Computed values

Compound & Symmetry & System & Method & Remark & Result \\
\hline
Mg-Sc-Hf compound Mg2Sc3Hf & P4/mmm & - & r²SCAN+SOC & - & density of states within about 0.4 eV of the Fermi energy 0.976 states/eV per atom \\
Hf-Pt-Al-Ni compound Hf2Pt8AlNi5 & P1 & distant dopant pair & r2SCAN & - & density of states within about 0.4 eV of the Fermi energy 0.647 states/eV per atom; spin polarization ratio near the Fermi energy -39.25 %; maximum spin magnetic moment on a single atom 1.019 μB \\
Ca-Ga-Bi compound Ca2GaBi4 & I4/mmm & neutral Bi-on-Ca antisite (Bi_Ca), periodic cell with 28 atoms & r2SCAN & - & density of states within about 0.4 eV of the Fermi energy 0.400 states/eV per atom \\
Sc-Rh-Ni-Zn compound ScRhNiZn & F-43m & neutral Sc-on-Zn antisite (Sc_Zn), periodic cell with 32 atoms & TM & - & density of states within about 0.4 eV of the Fermi energy 0.499 states/eV per atom \\
Cs2KCdF6 & C2/m & neutral Cd interstitial, 30-atom cell & r2SCAN & - & density of states within about 0.4 eV of the Fermi energy 0.370 states/eV per atom \\
NbMo2Se4Te2 & - & Cr atom occupying a Mo lattice site (Cr_Mo) (next to 6 Se) in a sheet, 1 in every 6 substituted & N12 & doubtful: the cells may differ in a second way, such as a distortion that only some of them made, so their differences needn't come from the stated change & density of states within about 0.4 eV of the Fermi energy 0.548 states/eV per atom \\
Ni-Cu compound Ni3Cu & Pmm2 & Au atom occupying a Ni lattice site (Au_Ni) (site 1 of 3), 1 in every 24 substituted & PBEsol & - & density of states within about 0.4 eV of the Fermi energy 1.427 states/eV per atom; spin polarization ratio near the Fermi energy -52.74 %; net spin magnetic moment per cell 11.32 μB; maximum spin magnetic moment on a single atom 0.570 μB \\
Sr-In compound Sr3In11 & C2/m & - & r2SCAN & - & density of states within about 0.4 eV of the Fermi energy 0.355 states/eV per atom \\
strontium gold silicide SrAuSi & P3m1 & - & HSE06 & - & density of states within about 0.4 eV of the Fermi energy 0.445 states/eV per atom \\
yttrium hafnium zirconium nitride YHf2Zr3N6 & P-1 & - & HSE06 & - & density of states within about 0.4 eV of the Fermi energy 0.258 states/eV per atom \\
Y-Ir-Ga compound Y2IrGa3 & P63/mmc & Ge atom occupying a Ga lattice site (Ge_Ga), 1 in every 18 substituted & r2SCAN & - & density of states within about 0.4 eV of the Fermi energy 0.528 states/eV per atom \\
Mo2C (dimolybdenum carbide) & Pnnm & - & LDA & doubtful: the average over energy may be far from the value at the Fermi level itself, and can even change the other way & density of states within about 0.4 eV of the Fermi energy 0.585 states/eV per atom \\
BaCuAs & P63/mmc & - & HSE06 & - & density of states within about 0.4 eV of the Fermi energy 0.049 states/eV per atom \\
TiW2MoAl12 & Pmm2 & neutral W vacancy (site 2 of 2), 32-atom cell & r²SCAN-L & - & density of states within about 0.4 eV of the Fermi energy 0.345 states/eV per atom \\
zirconium oxide Zr4O & Pm-3m & neutral Zr vacancy (V_Zr) (12-fold site), periodic cell with 40 atoms & HSE06 & - & density of states within about 0.4 eV of the Fermi energy 0.562 states/eV per atom \\
titanium niobium nitride Ti3NbN & R-3m & vanadium atom occupying a Nb lattice site, 1 in every 7 substituted & HSE06 & - & density of states within about 0.4 eV of the Fermi energy 0.452 states/eV per atom \\
Pd-Au-Al compound Pd4AuAl & C2/m & neutral Au vacancy (V_Au), periodic cell with 36 atoms & r2SCAN & - & density of states within about 0.4 eV of the Fermi energy 0.539 states/eV per atom \\
La-Pd-Cd compound LaPdCd & P31m & neutral Cd vacancy (V_Cd), periodic cell with 27 atoms & PBEsol & - & density of states within about 0.4 eV of the Fermi energy 0.716 states/eV per atom \\
calcium copper silicide Ca3Cu4Si2 & C2/m & - & PBEsol & - & density of states within about 0.4 eV of the Fermi energy 0.462 states/eV per atom \\
Co-In compound CoIn8 & P31m & neutral In vacancy (V_In) (next to 9 In), periodic cell with 27 atoms & PBEsol & - & density of states within about 0.4 eV of the Fermi energy 0.578 states/eV per atom \\
Ba-Ni-Cu compound BaNiCu2 & R3m & neutral Cu vacancy (V_Cu) (site 2 of 2), periodic cell with 32 atoms & r2SCAN & - & density of states within about 0.4 eV of the Fermi energy 0.575 states/eV per atom \\
NbV2Ga2 & P4/mbm & - & r2SCAN & - & density of states within about 0.4 eV of the Fermi energy 0.541 states/eV per atom \\
Nb-Ir compound NbIr & P4/mmm & Mn atom occupying a Nb lattice site (Mn_Nb), 1 in every 16 substituted & LDA & - & density of states within about 0.4 eV of the Fermi energy 0.762 states/eV per atom \\
SnSi6C2Ge5 & R3m & Ga substituting for Si (site 5 of 6), 1 in 18 & GFN1-xTB (tight binding) & - & density of states within about 0.4 eV of the Fermi energy 0.157 states/eV per atom \\